DFT results

We ran DFT-HSE06 on substrate-free 1L 2H-WSe₂ with one Sc adatom (remark: the same atoms are lower as another defect; such sites, shapes and spins missed their lab check) and found that its total magnetic moment (spin only) in charge state +2 is 1 Bohr magnetons, its nearest-neighbor Sc–Se distance in charge state +2 is 2.61 Å, its height of scandium above the surface atomic plane of the 2D layer (charge state +2) is 1.74 Å, its net Bader charge of Sc in the +2 charge state is 1.47 e, its total magnetic moment (spin only) in charge state +1 is 2 Bohr magnetons and its nearest-neighbor Sc–Se distance in charge state +1 is 2.65 Å. We ran DFT-HSE06 on a regular Si-Si bond with added F near the interface of SiO2 on Si(001) (0.2 Å into the amorphous SiO2 from interface 2) (remark: one site in one model; the passivant doesn't stay bonded at the defect) and found that its spin-only total magnetic moment of the supercell, charge state 0 is 1 Bohr magnetons, its minimum bond length at the F atom (F–Si bond), charge state 0 is 1.64 Å, its intrinsic atomic orbital charge, F atom, q = 0 is -0.56 e and its largest atomic Hirshfeld spin population, on Si, charge state 0 is 0.31 Bohr magnetons. When an O vacancy with added 2 H near the interface of amorphous Al2O3 on amorphous InGaZnO4 (2.0 Å into the amorphous Al2O3 from interface 2) is calculated with DFT-HSE06 (remark: one site in one model; the passivant doesn't stay bonded at the defect; its depth differs with its charge), the spin-only total magnetic moment of the supercell, charge state +4 is 0.00 Bohr magnetons. When a C vacancy near the SiO₂/4H-SiC interface, with SiO₂ on both polar faces (3.1 Å into 4H-SiC from interface 2 (C face, (000-1), 4H-SiC/SiO₂), site bonded to 4 Si) is calculated with DFT-HSE06 (remark: one site in one model), the spin-only total magnetic moment of the supercell, charge state +1 is 1 Bohr magnetons, the R_min(Si-Si) across the vacancy (charge +1) is 3.03 Å and the largest atomic Hirshfeld spin population, on Si, charge state +1 is 0.44 Bohr magnetons. When the oxygen vacancy after F addition in the near-interface region of Al₂O₃ (amorphous) on In₂O₃(001) (bixbyite) (at a depth of 5.2 Å in amorphous Al₂O₃ from interface 1) is calculated with DFT-HSE06 (remark: one site in one model), the spin-only total magnetic moment of the supercell, charge state +1 is 0.00 Bohr magnetons, the minimum bond length at the F atom (F–Al bond), charge state +1 is 1.771 Å and the intrinsic atomic orbital charge, F atom, q = +1 is -0.50 e. When interstitial H near the interface of SiO2 on GaN(1-100) (5.7 Å into the GaN from interface 1, bonded to 1 Ga + 1 N at charge +1, bonded to 3 Ga at charge -1) is calculated with DFT-HSE06 (remark: one site in one model; the H stays a proton, with its electrons on the stack's own atoms), the spin-only total magnetic moment of the supercell, charge state 0 is 1 Bohr magnetons, the minimum bond length at the H atom (H–N bond), charge state 0 is 1.042 Å, the intrinsic atomic orbital charge, H atom, q = 0 is 0.20 e and the largest atomic Hirshfeld spin population, on Ga, charge state 0 is 0.30 Bohr magnetons. When an N vacancy near the Si₃N₄/Al₀.₂₅Ga₀.₇₅N interface, polar faces of Al₀.₂₅Ga₀.₇₅N (1.2 Å into the amorphous Si3N4 from interface 1, the metal face, (0001), of Al0.25Ga0.75N against Si3N4, at a site bonded to 1 Ga + 2 Si) is calculated with DFT-HSE06 (remark: one site in one model), the spin-only total magnetic moment of the supercell, charge state -1 is 0.00 Bohr magnetons and the R_min(Si-Si) across the vacancy (charge -1) is 2.33 Å. We ran DFT-HSE06 on an O vacancy near the interface of orthorhombic Hf₀.₅Zr₀.₅O₂(100) on amorphous SiO₂ (4.5 Å into the orthorhombic Hf₀.₅Zr₀.₅O₂ layer from interface 2, coordinated by 1 Hf plus 2 Zr) (remark: one site in one model) and found that its spin-only total magnetic moment of the supercell, charge state +2 is 0.00 Bohr magnetons and its d_min(Hf-Zr) across the vacancy, q = +2 is 3.80 Å. We ran DFT-HSE06 on Te_i (intralayer) in free-standing monolayer 2H-MoTe₂ (remark: the same atoms are lower as another defect; may be a broken-symmetry spin state; such sites, shapes and spins missed their lab check) and found that its total magnetic moment (spin only) in charge state -1 is 1 Bohr magnetons. When Co on Hf's site in free-standing monolayer 1T-HfS2 is calculated with DFT-HSE06 (remark: the spin is unsure; such sites, shapes and spins missed their lab check), the total magnetic moment (spin only) in charge state -1 is 2 Bohr magnetons. We ran DFT-HSE06 on V_O defect in the interface region of a-HfO₂ on a-In₂O₃ (1.3 Å deep in the a-In₂O₃ layer measured from interface 1, bonded to 1 Hf and 3 In) (remark: one site in one model) and found that its spin-only total magnetic moment of the supercell, charge state +2 is 0.00 Bohr magnetons and its R_min(In-In) across the vacancy (charge +2) is 3.30 Å. We ran DFT-HSE06 on an N vacancy near the interface of Si3N4 on the polar faces of GaN (1.4 Å into the GaN from interface 1, the Ga face, (0001), of GaN against Si3N4, at a site bonded to 4 Ga) (remark: one site in one model) and found that its spin-only total magnetic moment of the supercell, charge state -1 is 0.00 Bohr magnetons and its R_min(Ga-Ga) across the vacancy (charge -1) is 2.61 Å. We ran DFT-HSE06 on a silicon monovacancy near the interface of Si₄O₅N₂ with the (001) face of silicon (site bonded to 2 O + 2 Si, 0.6 Å into Si from interface 2) (remark: one site in one model) and found that its spin-only total magnetic moment of the supercell, charge state +2 is 0.00 Bohr magnetons and its d_min(O-Si) across the vacancy, q = +2 is 1.57 Å. We ran DFT-HSE06 on complex of one oxygen vacancy and 2 hydrogen atoms near the a-HfO₂/a-InGaZn₄O₇ interface (at a depth of 5.4 Å in amorphous HfO₂ from interface 1) (remark: one site in one model; the passivant doesn't stay bonded at the defect; the defect moves or rebonds away from this site) and found that its spin-only total magnetic moment of the supercell, charge state +4 is 0.00 Bohr magnetons. When the oxygen vacancy complexed with NH in the vicinity of the SiO₂/InGaZnO₄ interface (both amorphous, model 2) (at a depth of 1.2 Å in amorphous InGaZnO₄ from interface 1) is calculated with DFT-HSE06 (remark: one site in one model), the spin-only total magnetic moment of the supercell, charge state 0 is 0.00 Bohr magnetons. When a Si dangling bond (backed by two Ge and one O) with As in place of the Si near the interface of HfO2/SiO2 on Si0.75Ge0.25(001) strained to Si (0.4-Å depth in Si₀.₇₅Ge₀.₂₅ relative to interface 4, where the lower (001) face of Si₀.₇₅Ge₀.₂₅ meets SiO₂) is calculated with DFT-HSE06 (remark: one site in one model), the spin-only total magnetic moment of the supercell, charge state 0 is 0.00 Bohr magnetons, the minimum bond length at the As atom (As–O bond), charge state 0 is 1.788 Å and the intrinsic atomic orbital charge, As atom, q = 0 is 0.43 e. When V_O defect in the interface region of a-Al₂O₃ on a-In₃GaZn₂O₈ (5.2 Å deep in the a-Al₂O₃ layer measured from interface 2, bonded to 3 Al) is calculated with DFT-HSE06 (remark: one site in one model), the spin-only total magnetic moment of the supercell, charge state +1 is 1 Bohr magnetons, the R_min(Al-Al) across the vacancy (charge +1) is 3.07 Å and the largest atomic Hirshfeld spin population, on Al, charge state +1 is 0.31 Bohr magnetons. We ran rev-vdW-DF2 on r²SCAN+rVV10 geometries on free-standing monolayer h-BN with a single B vacancy (in a periodic sheet of 71 atoms) and found that its total spin magnetic moment is 1 Bohr magnetons, its size of the largest atomic moment that opposes the main one (in its PAW sphere) is 0.38 μB and its size of the largest atomic moment (in its PAW sphere) is 0.52 μB. We ran DFT-HSE06 on F on S's site in free-standing monolayer 2H-MoS2 (remark: such sites, shapes and spins missed their lab check) and found that its total magnetic moment (spin only) in charge state +1 is 0.0 Bohr magnetons, its nearest-neighbor F–Mo distance in charge state +1 is 2.19 Å, its net Bader charge of F in the +1 charge state is -0.72 e, its total magnetic moment (spin only) in charge state 0 is 1 Bohr magnetons, its nearest-neighbor F–Mo distance in charge state 0 is 2.13 Å and its net Bader charge of F in the 0 charge state is -0.73 e. When an O vacancy near the interface of amorphous HfO2 on amorphous InGaZnO4 (4.3 Å into the amorphous HfO2 from interface 1, at a site bonded to 3 Hf) is calculated with DFT-HSE06 (remark: one site in one model; a charge may be bound only by the small cell), the spin-only total magnetic moment of the supercell, charge state 0 is 0.00 Bohr magnetons and the R_min(Hf-Hf) across the vacancy (charge 0) is 3.16 Å. We ran DFT-HSE06 on an O vacancy near the interface of amorphous HfO2 on amorphous InGa3Zn2O8 (6.3 Å into the amorphous InGa3Zn2O8 from interface 1, at a site bonded to 2 Ga + 1 In) (remark: one site in one model) and found that its spin-only total magnetic moment of the supercell, charge state +1 is 1 Bohr magnetons, its R_min(Ga-Ga) across the vacancy (charge +1) is 3.02 Å and its largest atomic Hirshfeld spin population, on Ga, charge state +1 is 0.31 Bohr magnetons. When interstitial O near the interface of amorphous HfO2 on amorphous In3GaZn2O8 (5.9 Å into the amorphous HfO2 from interface 1, bonded to 2 Hf + 1 O at charge +2, bonded to 3 Hf at charge -2) is calculated with DFT-HSE06 (remark: one site in one model; the defect moves or rebonds away from this site), the spin-only total magnetic moment of the supercell, charge state -2 is 0.00 Bohr magnetons, the minimum bond length at the O atom (O–Hf bond), charge state -2 is 2.035 Å and the intrinsic atomic orbital charge, O atom, q = -2 is -0.79 e. We ran DFT-HSE06 on V_O defect in the interface region of a-ZrO₂ on a-Al₂O₃ (5.2 Å deep in the a-Al₂O₃ layer measured from interface 2, bonded to 3 Al) (remark: one site in one model) and found that its spin-only total magnetic moment of the supercell, charge state +1 is 1 Bohr magnetons, its R_min(Al-Al) across the vacancy (charge +1) is 2.95 Å and its largest atomic Hirshfeld spin population, on Al, charge state +1 is 0.40 Bohr magnetons. We ran DFT-HSE06 on Sn_Se in free-standing monolayer 1T-SnSe₂ (remark: such sites, shapes and spins missed their lab check) and found that its total magnetic moment (spin only) in charge state +2 is 0.0 Bohr magnetons, its total magnetic moment (spin only) in charge state +1 is 1 Bohr magnetons, its total magnetic moment (spin only) in charge state 0 is 0.0 Bohr magnetons, its total magnetic moment (spin only) in charge state -1 is 1 Bohr magnetons and its total magnetic moment (spin only) in charge state -2 is 0.0 Bohr magnetons. We ran DFT-HSE06 on a Si dangling bond (backed by three N) near the interface of SiO2 on Si3N4 (model 2) (2.3 Å into the amorphous Si3N4 from interface 1) (remark: one site in one model) and found that its spin-only total magnetic moment of the supercell, charge state +1 is 0.00 Bohr magnetons, its minimum bond length at the Si atom (Si–N bond), charge state +1 is 1.686 Å and its intrinsic atomic orbital charge, Si atom, q = +1 is 1.56 e. When adsorbed Al atom (Al_ad) on free-standing monolayer 1T-ZrSe₂ is calculated with DFT-HSE06 (remark: a carrier spreads over the cell; such sites, shapes and spins missed their lab check), the total magnetic moment (spin only) in charge state 0 is 1 Bohr magnetons, the nearest-neighbor Al–Se distance in charge state 0 is 2.70 Å, the height of aluminum above the surface atomic plane of the 2D layer (charge state 0) is 1.64 Å and the net Bader charge of Al in the 0 charge state is 0.95 e. When a Zn vacancy plus added H near the amorphous Al₂O₃/amorphous InGaZn₄O₇ interface (at a depth of 2.4 Å in amorphous InGaZn₄O₇ from interface 1) is calculated with DFT-HSE06 (remark: one site in one model), the spin-only total magnetic moment of the supercell, charge state +1 is 0.00 Bohr magnetons, the minimum bond length at the H atom (H–O bond), charge state +1 is 0.966 Å and the intrinsic atomic orbital charge, H atom, q = +1 is 0.38 e. When a Se vacancy near the interface of amorphous HfO2 on monolayer WSe2 (1.6 Å from interface 2 on the monolayer WSe₂ side, 3-fold W-coordinated site) is calculated with HSE06+D3(BJ) (remark: one site in one model), the spin-only total magnetic moment of the supercell, charge state 0 is 0.00 Bohr magnetons and the R_min(W-W) across the vacancy (charge 0) is 3.05 Å. We ran DFT-HSE06 on Se on Pd's site in free-standing monolayer PdSe2 (pentagonal) (remark: such sites, shapes and spins missed their lab check) and found that its total magnetic moment (spin only) in charge state +1 is 1 Bohr magnetons, its total magnetic moment (spin only) in charge state 0 is 0.0 Bohr magnetons and its total magnetic moment (spin only) in charge state -1 is 1 Bohr magnetons. We ran DFT-HSE06 on an O vacancy near the interface of monoclinic-phase HfO₂(001) on an amorphous SiO₂ layer (0.6 Å deep in the a-SiO₂ layer measured from interface 1, bonded to 1 Hf and 1 Si) (remark: one site in one model) and found that its spin-only total magnetic moment of the supercell, charge state -2 is 0.00 Bohr magnetons and its d_min(Si-Hf) across the vacancy, q = -2 is 2.90 Å. We ran RPBE-D3(0) on r²SCAN+rVV10 geometries on H/V_C-graphene (one H atom, single vacancy, free-standing sheet) (activated complex for permeation) (remark: the spin state depends on the k-mesh) and found that its total spin magnetic moment is 0.00 Bohr magnetons. When sodium atom replacing tungsten in a free-standing 2H-WS₂ monolayer is calculated with DFT-HSE06 (remark: the spin is unsure; such sites, shapes and spins missed their lab check), the total magnetic moment (spin only) in charge state -1 is 2 Bohr magnetons.